Calculated properties

wurtzite GaN (P63mc), vacancy of Ga next to a vacancy of N, charge +3, spin 3/2, about Cs symmetry, nucleus: Ga with 4 N at 1.93 to 1.95 Å, 1.93 Å from the atom with the most spin, mean of 2 alike by PBEsol on HSE06 geometries (remark: a state with opposed spins is lower; the ground state is unsure; the isotropic part lacks core polarization) => gallium-69 contact hyperfine constant -31.5 MHz, Ga-69 dipolar hyperfine constant A_dip (A∥ = A_iso + 2A_dip) -0.71 MHz
β-Ga2O3, Mn_Ga, charge 0, spin 2, on the Ga site with 6 O at a mean 2.00 Å, about C1 symmetry, nucleus: Ga with 4 O at 1.81 to 1.87 Å, 3.35 Å from the atom with the most spin by DD-PBE0 on HSE06 geometries (remark: the isotropic part lacks core polarization) => gallium-69 contact hyperfine constant 6.80 MHz, Ga-69 dipolar hyperfine constant A_dip (A∥ = A_iso + 2A_dip) 0.56 MHz
InGaZnO4 (P2/m), N_O, Ga and Zn ordered in rows, charge +1, spin 1, on the O site with 2 Ga and 2 Zn at a mean 1.99 Å, about Cs symmetry, nucleus: Ga with 4 O at 1.87 to 2.19 Å and 1 N at 1.95 Å, 1.95 Å from the atom with the most spin by r²SCAN on HSE06 geometries (remark: this charge is never the stable one; the isotropic part lacks core polarization; in a test radical the isotropic part was over 25% off the all-electron value) => gallium-69 contact hyperfine constant -92.8 MHz, Ga-69 dipolar hyperfine constant A_dip (A∥ = A_iso + 2A_dip) 1.26 MHz
zinc blende GaP, V_P, charge 0, spin 1/2, about Cs symmetry, nucleus: Ga with 3 P at 2.38 to 2.48 Å, 3.64 Å from the atom with the most spin by DD-PBE0 on HSE06 geometries (remark: this charge is never the stable one; the isotropic part lacks core polarization) => gallium-69 contact hyperfine constant 793 MHz, Ga-69 dipolar hyperfine constant A_dip (A∥ = A_iso + 2A_dip) 22.8 MHz
zinc blende GaAs (F-43m), O_As-V_Ga, charge -1, spin 1/2, about Cs symmetry, nucleus: Ga with 4 As at 2.46 to 2.50 Å, 2.47 Å from the atom with the most spin, mean of 2 alike by PBEsol on HSE06 geometries (remark: the isotropic part lacks core polarization) => gallium-69 contact hyperfine constant 42.7 MHz, Ga-69 dipolar hyperfine constant A_dip (A∥ = A_iso + 2A_dip) 8.75 MHz